According to r2SCAN, Ta3Cr2Mo4 (#164) (+2.25% uniaxial strain along [1-100], other dimensions held) has a ⟨d_NN⟩ of 2.666 Å, a minimum first-shell coordination distance d_min of Ta of 2.689 Å and a distance from Ta to its farthest first-shell neighbor of 2.791 Å.